Calculated properties

| Crystal | Symmetry | Functional | Result |
|---|---|---|---|
| Ca2CrH6 | Fm-3m, cubic | DFT-r2SCAN | site moments (Cr) 1.40 μB |
| Y6BTe5 | C2/m, monoclinic | r²SCAN+rVV10 | resistivity times mean free path along worst axis 25.4 ×10⁻¹⁶ Ω m² |
| Pr7Ni3 | P63mc | DFT-r2SCAN | formation energy -0.15 eV/atom |
| YCuSn | P63/mmc | DFT-r2SCAN | plasma frequency 2.98 eV; rms Fermi velocity 5.28 ×10⁵ m/s; resistivity times mean free path 31.5 ×10⁻¹⁶ Ω m²; lowest plasma frequency 2.15 eV; highest plasma frequency 3.32 eV; resistivity times mean free path along best axis 26.4 ×10⁻¹⁶ Ω m² |
| Ti2Ir2In | P4/mbm, tetragonal | DFT-r2SCAN | calculated band gap 0.00 eV |
| LaIr4Se8 | R-3m, rhombohedral | DFT-r2SCAN | colour CIELAB (L*) 68; colour CIELAB (a*) -1; colour CIELAB (b*) 0.00; colour CIELAB (C*) 1 |
| ScCrFe | C2/m | DFT-r2SCAN | states at the Fermi level 0.66 per eV per atom |
| RaCaAs2 | P-6m2 | r²SCAN+rVV10 | volume 32.7 Å³/atom |